DFT results

At the r²SCAN level, Zr3Ga2 [P4/mbm] shows a ρ_calc of 6.86 g/cm³, an energy above the lowest-energy combination of other phases of -10 meV per atom, an atomization energy per atom of 5.16 eV atom⁻¹ and a DOS(E_F) of 0.66 per eV per atom.

At the r2SCAN+rVV10 level, Cu8Cd3Sn4MoTe8Se8 [Cm] shows a ρ_calc of 5.96 g/cm³, an energy above the lowest-energy combination of other phases of 111 meV per atom, an atomization energy per atom of 3.33 eV atom⁻¹ and a DOS(E_F) of 0.14 per eV per atom.

According to r²SCAN, alpha-Mn2GeO4 has a ρ_calc of 4.84 g/cm³, an energy above the lowest-energy combination of other phases of 15 meV per atom and an atomization energy per atom of 5.00 eV atom⁻¹. In the lab, Mn2GeO4 (Pnma) shows a density of 4.82 g/cm³ (α, olivine type, X-ray density).

At the r²SCAN level, Pd7Ge [Fm-3m] shows a ρ_calc of 11.42 g/cm³, an energy above the lowest-energy combination of other phases of 48 meV per atom, an atomization energy per atom of 4.25 eV atom⁻¹ and a DOS(E_F) of 1.24 per eV per atom.

According to r²SCAN, W [Im-3m] has a ρ_calc of 19.19 g/cm³, an energy above the lowest-energy combination of other phases of -1 meV per atom, an atomization energy per atom of 7.97 eV atom⁻¹ and a DOS(E_F) of 0.38 per eV per atom. Measurements on it find a density of 19.3 g/cm³ (bcc, wire) and a cohesive energy of 203 kcal/mol (298 K).

According to r²SCAN, CaPdSi [P21/c] has a ρ_calc of 4.93 g/cm³, an energy above the lowest-energy combination of other phases of 7 meV per atom, an atomization energy per atom of 4.44 eV atom⁻¹ and a DOS(E_F) of 0.37 per eV per atom.

According to r2SCAN+rVV10, Mg4Te3S [Pmm2] has a ρ_calc of 3.51 g/cm³, an energy above the lowest-energy combination of other phases of 44 meV per atom and an atomization energy per atom of 3.38 eV atom⁻¹.

At the r²SCAN level, KNaMg2Si4O10F2 [C2/m] shows a ρ_calc of 2.90 g/cm³, an energy above the lowest-energy combination of other phases of -30 meV per atom and an atomization energy per atom of 5.79 eV atom⁻¹.

At the r²SCAN level, TiRh8 [I4/mmm] shows a ρ_calc of 11.60 g/cm³, an energy above the lowest-energy combination of other phases of 41 meV per atom, an atomization energy per atom of 5.63 eV atom⁻¹ and a DOS(E_F) of 1.06 per eV per atom.

At the r2SCAN+rVV10 level, Be4Te3Se [P-4m2] shows a ρ_calc of 4.92 g/cm³, an energy above the lowest-energy combination of other phases of 28 meV per atom and an atomization energy per atom of 3.77 eV atom⁻¹.

At the r2SCAN+rVV10 level, InAsSe3 [R3m] shows a ρ_calc of 5.85 g/cm³, an energy above the lowest-energy combination of other phases of 27 meV per atom and an atomization energy per atom of 3.14 eV atom⁻¹.

According to r²SCAN, Ir3B2 [Fdd2] has a ρ_calc of 16.73 g/cm³, an energy above the lowest-energy combination of other phases of 31 meV per atom, an atomization energy per atom of 6.96 eV atom⁻¹ and a DOS(E_F) of 0.57 per eV per atom.

According to r²SCAN, CdGa4Sb4Se [R3m] has a ρ_calc of 5.51 g/cm³, an energy above the lowest-energy combination of other phases of 7 meV per atom and an atomization energy per atom of 2.84 eV atom⁻¹.

At the r²SCAN level, Mg4In2N [I4_1/amd] shows a ρ_calc of 4.45 g/cm³, an energy above the lowest-energy combination of other phases of 14 meV per atom, an atomization energy per atom of 2.75 eV atom⁻¹ and a DOS(E_F) of 0.13 per eV per atom.

At the r²SCAN level, Na3Li [Immm] shows a ρ_calc of 0.94 g/cm³, an energy above the lowest-energy combination of other phases of 30 meV per atom, an atomization energy per atom of 1.17 eV atom⁻¹ and a DOS(E_F) of 0.47 per eV per atom.

According to r²SCAN, YPt3Al2 [P6_3/mmc] has a ρ_calc of 11.79 g/cm³, an energy above the lowest-energy combination of other phases of -37 meV per atom, an atomization energy per atom of 5.98 eV atom⁻¹ and a DOS(E_F) of 0.27 per eV per atom.